At the DD-RSH-CAM level, the S$_\text{Ge}$ defect in GeSi$_{3}$ [No. 115] (ordered alloy) (remark: a less sure level; may be too deep; a charge may not be stable; this method missed its lab check) shows a (+1/0) donor level above the valence band of 0.54 eV and a (+1/0) donor level below the conduction band of 0.35 eV.
At the r2SCAN+rVV10 with HSE06 band edges level, K on W's site in 2H-WS2 [P63/mmc] (remark: not converged with the cell's size; a lower state may be missing) shows a (-1/-2) double acceptor level above the valence band of 0.83 eV and a (-1/-2) double acceptor level below the conduction band of 0.75 eV.
According to r2SCAN+rVV10 with HSE06 band edges, the Mo$_\text{Ge}$ defect in cristobalite-like GeSe$_{2}$ [No. 122] (remark: less sure for a partly filled d or f shell; a charge may not be stable) has a (+2/+1) double donor level above the valence band of 0.03 eV, a (+2/+1) double donor level below the conduction band of 2.35 eV, a (0/-1) acceptor level above the valence band of 1.65 eV, a (0/-1) acceptor level below the conduction band of 0.73 eV, a (-1/-2) double acceptor level above the valence band of 1.78 eV and a (-1/-2) double acceptor level below the conduction band of 0.60 eV.
According to G0W0 from r2SCAN + r2SCAN+rVV10 relaxation energies, interstitial H in h-BN [P63/mmc] (remark: the host's gap may be too narrow; not converged with the cell's size; not checked against measurements) has a (+1/-1) transition level above the valence band of 3.38 eV.
At the r2SCAN with HSE06 band edges level, interstitial Na in ZrSiO4 [I41/amd] (remark: a lower state may be missing; the host's gap may be too narrow; the carriers probably lie mostly on the host's atoms) shows a (+1/0) donor level above the valence band of 5.61 eV and a (+1/0) donor level below the conduction band of 0.83 eV.
At the G0W0 from r2SCAN + r2SCAN relaxation energies level, interstitial Si in ScAl7N8 [Cm] (an ordered alloy) (remark: a lower state may be missing; the guest may have taken a host atom's site; an unsure finite-size correction; the host's gap may be too narrow; not converged with the cell's size; not checked against measurements) shows a (+4/+3) transition level above the valence band of 2.61 eV and a (+3/+2) triple donor level above the valence band of 2.76 eV.
According to r2SCAN+rVV10, a vacancy on an outer site of N in free-standing monolayer MoSi2N4 (remark: such values missed their lab check) has a (+1/0) donor level above the valence band of 0.29 eV, a (+1/0) donor level below the conduction band of 1.61 eV, an ε(+1/0) vs. vacuum of -5.18 eV, a (0/-1) acceptor level above the valence band of 1.34 eV, a (0/-1) acceptor level below the conduction band of 0.57 eV and an ε(0/-1) vs. vacuum of -4.13 eV.
At the r2SCAN+rVV10 with HSE06 band edges level, interstitial N in 2H-MoSe2 [P63/mmc] (remark: a lower state may be missing) shows a (0/-1) acceptor level above the valence band of 0.65 eV and a (0/-1) acceptor level below the conduction band of 0.75 eV.
According to rev-vdW-DF2, La_W defect in a free-standing 2H-WSe$_{2}$ monolayer (remark: such values missed their lab check) has a (+1/0) donor level above the valence band of -0.20 eV, a (+1/0) donor level below the conduction band of 1.80 eV, an ε(+1/0) vs. vacuum of -5.52 eV, a (0/-1) acceptor level above the valence band of 0.69 eV, a (0/-1) acceptor level below the conduction band of 0.91 eV and an ε(0/-1) vs. vacuum of -4.63 eV.
At the r²SCAN level, amorphous Ga$_{2}$O$_{3}$ containing an O_i defect (site where the 0 charge state forms a peroxide anion, each O coordinated to two Ga, at 1.88 and 2.15 Å for one O and 1.98 and 2.08 Å for the other) (remark: a learned potential made the glass; not checked against measurements, and a related check on crystals missed; one site in one model) shows a (0/-2) transition level above the valence band of 0.80 eV.
At the G0W0 from r2SCAN + r2SCAN relaxation energies level, the Si$_\text{O}$ defect in bixbyite Y$_{2}$O$_{3}$ (remark: an unsure finite-size correction; a charge may not be stable; the host's gap may be too narrow; the carriers probably lie mostly on the host's atoms; not converged with the cell's size; not checked against measurements) shows a (+5/+4) transition level above the valence band of 2.07 eV.
At the DD-RSH-CAM level, the Ag$_\text{La}$ defect in A-La$_{2}$O$_{3}$ (remark: less sure for a partly filled d or f shell; r2SCAN misplaces the host's 4f levels; the host's gap may be too wide) shows a (+2/+1) double donor level above the valence band of 1.98 eV, a (+2/+1) double donor level below the conduction band of 4.30 eV, a (+1/-2) transition level above the valence band of 2.12 eV, a (+1/-2) transition level below the conduction band of 4.17 eV, a (-2/-4) transition level above the valence band of 5.69 eV and a (-2/-4) transition level below the conduction band of 0.59 eV.